PBE0-D3(BJ)//ωB97X-D3(BJ) run on gas-phase ion-pair formation e⁻ + Hf(OiPr) → Hf⁺ + OiPr⁻ + e⁻ (remark: not checked against measurements; an atom's spin-orbit lowering may be too small) finished: minimum energy thermochemically required for the reaction at 0 K = 10.13 eV
transition-state theory on HSE06-D3(BJ)//r2SCAN+rVV10 run on β-Si3N4(0001) with 6.0 NH2 and 6.0 NH per nm², etch step (*N)2(*NH)SiF + HF(g) → (*N)2SiF2···*NH2 (HF adding across the Si-N back bond (to *NH); biaxially strained by +4%), 1.62 nm² cell (remark: r2SCAN+rVV10 missed its lab check on barriers; a higher saddle may lie on the way) finished: log₁₀[r(1 Torr, 250 °C)/s⁻¹] for reaction from the gas phase (r per free site) = -4.2, log₁₀[r(1 Torr, 600 °C)/s⁻¹] for reaction from the gas phase (r per free site) = -1.6, base-10 logarithm of the first-order rate constant in s⁻¹ for reaction of the adsorbed reactant at 25 °C = -9.8, base-10 logarithm of the first-order rate constant in s⁻¹ for reaction of the adsorbed reactant at 250 °C = -0.3, base-10 logarithm of the first-order rate constant in s⁻¹ for reaction of the adsorbed reactant at 600 °C = 4.8
TASK run on O_i near the a-Al₂O₃/a-InGaZn₄O₇ interface, 7.0 Å into the amorphous InGaZn4O7 from interface 2, bonded to 1 In + 3 Zn at charge +2, bonded to 1 Ga + 2 In + 1 Zn at charge -2 (remark: one site in one model; a metastable level in HSE06; the glass itself may hold the carrier; the defect moves or rebonds away from this site; not converged with the cell's size; the same calculation in HSE06 missed its lab check) finished: thermodynamic charge-state transition energy (-1/-2) measured from the valence band top of amorphous InGaZn₄O₇ = 0.30 eV
rev-vdW-DF2//r2SCAN+rVV10 run on F₂/α-cristobalite SiO₂(101) with 4.9 Si–CH₃ nm⁻², undissociated, 0.61 molecules/nm² (remark: not checked against measurements; at best metastable, as a reacted form is lower in r2SCAN+rVV10) finished: adsorption energy (negative if bound) = -0.19 eV
PBEsol on rescaled r2SCAN geometries run on AlNi (No. 221), self-supporting film (orientation (110), thickness 1.82 nm), slab of 9 atomic layers, ordered O adlayer (8.6 atoms/nm²) on the top surface finished: DOS(E_F) normalised by the number of atoms in the conductor = 0.434 states/(eV atom)
scalar-relativistic PBE0 run on an isolated pair of neutral Sc and Ta atoms, lowest electronic state found, relative to the separate atoms (remark: not checked against measurements) finished: interaction potential at an internuclear distance of 0.7 Å = 620.8 eV, interaction potential at an internuclear distance of 0.8 Å = 364.7 eV, interaction potential at an internuclear distance of 0.9 Å = 219.0 eV
optB88-vdW//rev-vdW-DF2 run on reaction Rh(C2H4)2(acac)(g) → Rh(s) + 7/2 C2H4(g) + 2 CO(g) + 1/2 H2(g), acac: acetylacetonate (remark: this method missed its lab check, putting depositions too far uphill) finished: reaction energy without zero-point or thermal corrections = 3.53 eV, reaction free energy at 200 °C with each gas at 1 bar = -0.63 eV, reaction free energy at 300 °C with each gas at 1 bar = -1.40 eV, reaction free energy at 400 °C with each gas at 1 bar = -2.16 eV
binary-encounter-Bethe (BEB) theory on Hartree-Fock orbitals with an ωB97M-V threshold run on gaseous CdCl, name: cadmium monochloride (remark: not checked against measurements) finished: total electron-impact ionization cross section Q_ion(70 eV) = 7.74 Å², total electron-impact ionization cross section Q_ion(100 eV) = 7.46 Å², total electron-impact ionization cross section Q_ion(200 eV) = 5.99 Å², total electron-impact ionization cross section Q_ion(500 eV) = 3.62 Å², total electron-impact ionization cross section Q_ion(1000 eV) = 2.24 Å²
r2SCAN+rVV10//rev-vdW-DF2 run on the reaction Al(CH3CH(CH2)CH3)Cl* → AlCl* + CH3CH(CH2)CH3* on Al/Co-terminated CoAl(110) (remark: this method puts whole depositions too far uphill; the slab's lower magnetic state isn't used) finished: surface reaction energy ΔE, each adsorbate in its own cell = -0.28 eV
PBE0-D3(BJ)//ωB97X-D3(BJ) run on reaction NbO₂(OH)(g) + e⁻ → NbO(OH)⁺(g) + O(g) + 2e⁻ (remark: not checked against measurements) finished: minimum energy thermochemically required for the reaction at 0 K = 13.93 eV
r2SCAN meta-GGA run on In interstitial in a-SiOCN with 11% H, total charge +3, E_F halfway between the band edges, sample mean over cells with the metal at each cell's lowest-energy site (remark: not checked against measurements; the glass is a bond-switching model; the glass settled further in some cells) finished: solution energy with respect to elemental bulk In = 7.02 eV, incorporation energy relative to an isolated In atom = 4.62 eV
r2SCAN meta-GGA run on H_i in a melt-quenched a-InGaZnO₄ model, dT/dt = -3 K/ps during the quench, site-averaged (remark: a learned potential made the glass; not checked against measurements) finished: smallest single-jump barrier for the proton to move to another O, charge +1 = 0.65 eV
r2SCAN meta-GGA run on HfO2 (Pca21), Ag on Hf's site finished: Bader charge of the Ag atom in charge state +1 = 1.45 e, Bader charge of the Ag atom in charge state 0 = 1.34 e, Bader charge of the Ag atom in charge state -2 = 1.05 e, Bader charge of the Ag atom in charge state -3 = 0.69 e
r2SCAN meta-GGA run on hcp Ru(0001) / 4 atomic planes of bcc Ta(110) / hcp Ru(0001) junction, stacking sequence from the bottom, 11:9:11 surface-cell match, coherency strain at most 0.1%, relative azimuthal rotation of close-packed rows between neighbours 5° then 5° (remark: an idealized interface) finished: electrons lost per unit area by the lower Ru (Bader analysis, negative if gained) = -5.3 e/nm², areal Bader charge density of the Ta = 10.6 e/nm², net Bader charge per unit area of the upper Ru = -5.3 e/nm²
HSE06 on r2SCAN geometries run on Ga₂O₃ in the amorphous state, O atom (bonded to 3 Ga; 3.83 Å from the defect) at interstitial H (charge -1; as H on metal; nearest metals Ga at 1.6 Å, Ga at 2.0 Å, Ga at 2.7 Å, Ga at 2.8 Å and Ga at 3.2 Å) (remark: such values missed their lab check; a learned potential made the glass; usually not the lowest form at this charge) finished: ¹⁷O quadrupole coupling C_Q (eQV_zz/h) = 5.81 MHz
r2SCAN+rVV10 run on Pt(MeCp)Me3 adsorbed on bare bixbyite In2O3(111), undissociated, 0.56 molecules/nm² finished: nearest nonbonded approach of adsorbate C to surface In = 2.91 Å, maximum change in Pt–C bond length upon adsorption = 0.055 Å
CCSD(T)//PBE0-D3(BJ) run on gas-phase reaction Rh(allyl)(CO)3 → Rh(allyl)(CO)2 + CO (remark: not checked against measurements) finished: bond strength as the dissociation enthalpy at T = 298 K = 40.4 kJ mol⁻¹
r2SCAN on r2SCAN+rVV10 geometries run on unsupported 3-cation-layer slab model of the rutile (P42/mnm) TiO₂ (001) surface, symmetry-restricted, without adsorbates (remark: not checked against measurements; these methods wrongly put other TiO2 phases below rutile; keeps its phase only while its symmetry is held) finished: excess energy over the rutile-type (P42/mnm) bulk crystal = 1941.4 meV per cation
LDA on r2SCAN+rVV10 geometries run on 180° (11-20) domain wall in the R3c phase of LiNb₀.₅₀₀Ta₀.₅₀₀O₃, the Y wall, one random arrangement of 220 sites (remark: not checked against measurements) finished: domain wall energy density = 90 mJ/m², mean energy barrier for one-step propagation of a planar domain wall = 29 mJ/m²
rev-vdW-DF2 run on CCC* on Si-terminated NiSi₂(111) (remark: this method missed its lab check) finished: formation energy (reference species: CH₄(g), H₂(g)) = 6.78 eV
r2SCAN-D4//PBE0-D3(BJ) run on gas-phase reaction SiCl2(NH2)2 → SiCl2(NH2) + NH2 (remark: not checked against measurements) finished: bond strength as the dissociation enthalpy at T = 298 K = 436.0 kJ mol⁻¹
LAK on r2SCAN geometries run on a-InGaZnO (In:Ga:Zn = 4:2:3), O atom (bonded to 1 Ga and 2 Zn; 3.79 Å from the defect) at interstitial H (charge -1; as a hydroxyl; nearest metals In at 2.3 Å, In at 2.5 Å, Zn at 2.5 Å, In at 2.6 Å and In at 2.8 Å) (remark: such values missed their lab check; a learned potential made the glass; metals trap two of the electrons, and in HSE06 such forms are almost never as stable as charge +1) finished: ¹⁷O quadrupole coupling C_Q (eQV_zz/h) = 4.82 MHz
rev-vdW-DF2 run on H abstraction from N₂H₄* by Me-amd* yielding NH₂NH* and HMe-amd* on the (10-15) surface of ruthenium, HMe-amd: N,N'-dimethylacetamidine, Me-amd: N,N'-dimethylacetamidinate finished: TS N···H distance (bond cleavage) = 1.20 Å, length of the forming N-H bond in the transition state = 1.44 Å, ν‡ (magnitude of the imaginary frequency, fixed slab) = 583 cm^-1, q_Bader(ads) at the TS = -0.62 e, ΔZPE‡ (forward) = -0.13 eV
r2SCAN+rVV10 run on model Ru native oxide: disordered RuO₂ overlayer on Ru(0001), 3.8 OH per nm², reaction Ru(tmm)(CO)3 → Ru(tmm)(CO)2* + CO (Ru(tmm)(CO)3 = tricarbonyl(trimethylenemethane)ruthenium), A = 1.57 nm² per cell (remark: one patch of a glass that a learned potential made; other bonds change too) finished: Ru–O separation at the saddle point for the bond that forms = 2.53 Å, d_TS(Ru–C) of the bond cleaved in the reaction = 1.92 Å, lower bound on the imaginary frequency of the transition state = 55 cm^-1